Simulation summary

When an O atom (neighbours Ga at 1.82 Å (which has 4 O), Ga at 1.89 Å (4 O), In at 2.18 Å (6 O); 2.99 Å from the defect) at an O vacancy holding one H (charge +1; as H on metal; the missing O was bonded to 1 Ga and 2 Zn; nearest metals Ga at 1.7 Å, Zn at 2.0 Å, Ga at 3.0 Å, Zn at 3.1 Å and Ga at 3.7 Å) in amorphous InGaZnO4 of low density (5.53 g/cm³) is calculated with LAK ΔSCF on r²SCAN geometries (remark: not checked against measurements; a learned potential made the glass; without the cell's charged background, about 0.2 eV higher per unit of positive charge), the core-electron binding energy shift ΔCEBE of O 1s from the O mean in the defect-free film is 0.42 eV.

When interstitial O neighboring a C atom occupying a Si lattice site in alpha-quartz silica (charge 0, atom: O with 1 C at 1.41 Å and 1 O at 1.46 Å, part of the defect) is calculated with PBEsol ΔSCF on r²SCAN geometries (remark: such values missed their lab check), the O 1s XPS chemical shift relative to the defect-free host is 1.56 eV.

When an O atom (neighbours In at 2.06 Å (which has 5 O), In at 2.08 Å (6 O), In at 2.12 Å (6 O); 2.97 Å from the defect) at an O vacancy holding one H (charge -1; as H on metal; the missing O was bonded to 3 In and 1 Zn; nearest metals Zn at 1.6 Å, In at 2.1 Å, In at 2.2 Å, In at 3.6 Å and In at 3.7 Å) in amorphous In-Ga-Zn oxide (In:Ga:Zn = 4:1:1) is calculated with HSE06 ΔSCF on r²SCAN geometries (remark: not checked against measurements; a learned potential made the glass; it may ionize in a larger cell; metals trap two of the electrons, and in HSE06 such forms are almost never as stable as charge +1; includes a lasting rearrangement of the glass; without the cell's charged background, about 0.2 eV higher per unit of positive charge), the core-electron binding energy shift ΔCEBE of O 1s from the O mean in the defect-free film is -0.50 eV.

We ran PBEsol ΔSCF on HSE06 geometries on an O atom (bonded to 2 Si at 1.61 to 1.64 Å with an angle of 161°; 3.1 Å from the defect's centre; 0.7 Å into the amorphous SiO2 from the interface) at a Si dangling bond (backed by three Si, a centre of the Pb family) (charge 0; spin moment 1 μB; 0.8 Å into the Si from the interface) in a stack of nitrided SiO<sub>2</sub>/Si(110) (remark: atoms' shifts narrowly missed their lab check; one small model of the interface; the mean of any spin-split line) and found that its ΔE<sub>B</sub>(O 1s) referenced to the average line position inside the a-SiO<sub>2</sub> layer without the defect is -0.91 eV.

We ran PBEsol ΔSCF on HSE06 geometries on an O atom (bonded to 1 Zn at 1.95 Å and 2 In at 2.02 to 2.08 Å; 1.0 Å into the amorphous In3GaZn2O8 from the interface) in a stack of non-crystalline Al<sub>2</sub>O<sub>3</sub> layer over a non-crystalline In<sub>3</sub>GaZn<sub>2</sub>O<sub>8</sub> underlayer (remark: atoms' shifts narrowly missed their lab check; one small model of the interface) and found that its O 1s core-level shift with respect to the mean binding energy in the a-In<sub>3</sub>GaZn<sub>2</sub>O<sub>8</sub> interior is -0.36 eV, its initial-state shift ΔE<sub>B</sub> of the O 1s level relative to its mean in the interior of the amorphous In<sub>3</sub>GaZn<sub>2</sub>O<sub>8</sub> is -0.44 eV and its screening contribution to the O 1s binding energy shift relative to the average in the amorphous In<sub>3</sub>GaZn<sub>2</sub>O<sub>8</sub> interior is 0.08 eV.

When an O atom (bonded to Ru, and to 3 W of the surface; one of 3 alike) of intact adsorbed RuO4 on clean W(110) (θ = 0.88 nm⁻²) is calculated with RPBE ΔSCF on r²SCAN+rVV10 geometries (remark: not checked against measurements; partly dissociated, with a bond stretched by over 18%; at best metastable, as a reacted form is lower), the O 1s binding energy shift relative to O bonded to Ru in gas-phase RuO<sub>4</sub> (work function of the adsorbate-free surface added) is -3.28 eV.

When an O atom (bonded to 3 Al at 1.75 to 2.05 Å; 2.9 Å from the defect's centre; 5.1 Å into the amorphous Al2O3 from the interface at the Ga face (0001) of GaN) at an O vacancy (charge 0; 3.6 Å into the amorphous Al2O3 from the interface at the Ga face (0001) of GaN) in a stack of Al<sub>2</sub>O<sub>3</sub>/GaN(0001) stack is calculated with HSE06 ΔSCF (remark: atoms' shifts narrowly missed their lab check; one small model of the interface; the glass has partly ordered), the ΔE<sub>B</sub>(O 1s) referenced to the average line position inside the a-Al<sub>2</sub>O<sub>3</sub> layer without the defect is -0.83 eV.

When an O atom (of a hydroxyl; neighbours Ga at 1.92 Å (which has 5 O), In at 2.29 Å (6 O), In at 2.43 Å (5 O); H at 1.004 Å; 1.0 Å from the defect) at interstitial H (charge -1; as a hydroxyl; nearest metals Ga at 2.4 Å, Zn at 2.6 Å, Zn at 2.6 Å, In at 2.8 Å and Ga at 2.9 Å) in amorphous multicomponent oxide with In, Ga and Zn cations in a mole ratio of 2:2:1 is calculated with HSE06 ΔSCF on r²SCAN geometries (remark: a learned potential made the glass; it may ionize in a larger cell; metals trap two of the electrons, and in HSE06 such forms are almost never as stable as charge +1; without the cell's charged background, about 0.2 eV higher per unit of positive charge), the core-electron binding energy shift ΔCEBE of O 1s from the O mean in the defect-free film is 1.27 eV.

We ran r²SCAN ΔSCF on an O atom (of a hydroxyl; neighbours In at 2.17 Å (which has 6 O), In at 2.24 Å (6 O), In at 2.34 Å (6 O); H at 0.973 Å; 0.97 Å from the defect) at an O vacancy holding two H (charge +2; as one H on metal and a hydroxyl; the missing O was bonded to 3 In and 1 Zn; nearest metals In at 2.0 Å, In at 2.5 Å, In at 2.6 Å, Zn at 2.6 Å and In at 3.6 Å) in amorphous multicomponent oxide with In, Ga and Zn cations in a mole ratio of 5:1:3 (remark: a learned potential made the glass; without the cell's charged background, about 0.2 eV higher per unit of positive charge) and found that its core-electron binding energy shift ΔCEBE of O 1s from the O mean in the defect-free film is 1.66 eV.

When an O atom (of a hydroxyl; neighbours In at 2.24 Å (which has 6 O), In at 2.40 Å (6 O), In at 2.44 Å (6 O); H at 0.967 Å; 0.97 Å from the defect) at an O vacancy holding two H (charge +2; as one H on metal and a hydroxyl; the missing O was bonded to 4 In; nearest metals In at 2.1 Å, In at 2.2 Å, In at 2.3 Å, In at 2.3 Å and In at 3.4 Å) in amorphous multicomponent oxide with In, Ga and Zn cations in a mole ratio of 10:1:1 is calculated with HSE06 ΔSCF on r²SCAN geometries (remark: a learned potential made the glass; without the cell's charged background, about 0.2 eV higher per unit of positive charge), the core-electron binding energy shift ΔCEBE of O 1s from the O mean in the defect-free film is 1.66 eV.

We ran PBEsol ΔSCF on r²SCAN geometries on a S atom occupying an O lattice site in sapphire (alumina) (charge 0, atom: O with 4 Al at 1.80 to 2.04 Å, 3.8 Å from the defect) (remark: such values missed their lab check) and found that its O 1s XPS chemical shift relative to the defect-free host is 0.32 eV.

When an O atom (neighbours Zn at 1.96 Å (which has 4 O), Zn at 1.98 Å (4 O), Zn at 2.01 Å (4 O), In at 2.20 Å (6 O); 2.57 Å from the defect) at an O vacancy (charge 0; the missing O was bonded to 1 Ga and 3 Zn; nearest metals Ga at 1.4 Å, Zn at 1.7 Å, Zn at 2.0 Å, Zn at 2.2 Å and In at 2.9 Å) in amorphous multicomponent oxide with In, Ga and Zn cations in a mole ratio of 1:1:2 is calculated with LAK ΔSCF on r²SCAN geometries (remark: not checked against measurements; a learned potential made the glass), the core-electron binding energy shift ΔCEBE of O 1s from the O mean in the defect-free film is -0.16 eV.

When an O atom (bonded to 1 H at 0.96 Å, 1 Ga at 1.85 Å and 1 Zn at 2.16 Å; bonded to the added H; 0.8 Å into the amorphous InGa3Zn2O8 from the interface) at interstitial H (charge +1; 0.7 Å into the amorphous InGa3Zn2O8 from the interface) in a stack of amorphous Al2O3 on amorphous InGa3Zn2O8 is calculated with HSE06 ΔSCF (remark: atoms' shifts narrowly missed their lab check; one small model of the interface; includes a wider rearrangement of the stack), the ΔE<sub>B</sub>(O 1s) referenced to the average line position inside the a-InGa<sub>3</sub>Zn<sub>2</sub>O<sub>8</sub> layer without the defect is 1.35 eV.

We ran r²SCAN ΔSCF on an O atom (neighbours Ga at 1.84 Å (which has 4 O), In at 2.10 Å (6 O), In at 2.17 Å (6 O); 2.51 Å from the defect) at an O vacancy (charge 0; the missing O was bonded to 1 In and 2 Ga; nearest metals Ga at 1.5 Å, In at 1.9 Å, Ga at 2.4 Å, Ga at 2.7 Å and Ga at 3.5 Å) in amorphous In-Ga-O with In:Ga = 3:1 (remark: not checked against measurements; a learned potential made the glass) and found that its core-electron binding energy shift ΔCEBE of O 1s from the O mean in the defect-free film is -0.56 eV.

We ran PBEsol ΔSCF on r²SCAN+rVV10 geometries on an O atom (bonded to C, and to Ir of the surface) of intact adsorbed acetic acid on clean Ir(111) (θ = 0.98 nm⁻²) (remark: not checked against measurements) and found that its O 1s binding energy shift relative to O bonded to C in gas-phase AcOH (work function of the adsorbate-free surface added) is -0.46 eV.

We ran HSE06 ΔSCF on an O atom (bonded to 2 Si at 1.62 to 1.65 Å with an angle of 123°; 2.2 Å into the amorphous SiO2 from the Si/SiO2 interface at the channel's lower face) in a stack of La-doped HfO2/SiO2 on Si(001) (remark: atoms' shifts narrowly missed their lab check; one small model of the interface) and found that its O 1s XPS chemical shift referenced to the mean line in the interior of the amorphous SiO<sub>2</sub> above the channel is -0.53 eV.